First-principles data

crystal, symmetry, method, remark, elastic Debye temperature [K]
AuSrP, "P-6m2, no. 187", HSE06, -, 261.7
AuRb4Br2Cl, "P2/m, no. 10", PBEsol, -, 128.4
AgScSe2, "P-421m, no. 113", PBEsol, -, 272.2
WMoO5, "Amm2, no. 38", HSE06, -, 543.5
AlGaLa, "P-6m2, no. 187", HSE06, -, 366.9
Sn2GeSeS2, "Cm, no. 8", PET-MAD-S 1.6 (machine-learned potential), doubtful: it relaxed to a cell whose proportions differ from the given one's by over 8%, 197.9
Zn3Mg2S4Se, "R3m, no. 160", PBEsol, -, 314.7
Rh2ZrHfAs2, "R3m, no. 160", PBEsol, -, 325.3
W3TaCN3, "Pmm2, no. 25", PBEsol, -, 581.8
TaPt2Ni, I4/mmm, PBEsol, -, 359.5
Sc2YLa3Se3S3, "Cm, no. 8", PBEsol, -, 318.7
CsNaAsH, P3m1, PBEsol, -, 177.6
InAg2Ti, "P4mm, no. 99", PBEsol, -, 263.2
BeMgSn2P4, I-42m, PBEsol, -, 369.8
Sc4As3S, "Cmmm, no. 65", HISS, -, 475.8
In2Sc3N5, C2/m, PBEsol, -, 651.1
Mg2ZrIn, P4/mmm, PBEsol, -, 366.7
CdZnPtRh, "Pmmm, no. 47", HSE06, -, 291.4
Ta2Ti2C3, "C2/m, no. 12", HSE06, -, 573.9
SnBa4SiSe8, "Pm, no. 6", PBEsol, -, 164.8
Sn2Cd2P3Sb, "C2, no. 5", PET-OMAD-S (machine-learned potential), -, 244.7
In3GaP2Sb2, Cm, PBEsol, -, 245.7
NbRuPt2, P4/mmm, PBEsol, -, 419.2
Zn3Ba3SbAs2H3, "R3, no. 146", HSEsol, -, 302.8
NbWC, P3m1, PBEsol, -, 511.7
V2Co3O8, "P-1, no. 2", PBEsol, -, 399.1
Rb2SeI4, "I4/mmm, no. 139", optB88-vdW, -, 115.9
HfHgI6, "R-3, no. 148", LDA, -, 145.4
HgCaCl2, "R-3m, no. 166", LDA, doubtful: it relaxed to a cell whose proportions differ from the given one's by over 8%, 140.8
Al7Ir, "Pmmm, no. 47", PBEsol, -, 465.9
MgCd3SeTe3, "R3m, no. 160", PBEsol, -, 169.6
PdZrSrBaO6, "F-43m, no. 216", MACE-MPA-0+D3(BJ) (machine-learned potential), -, 469.2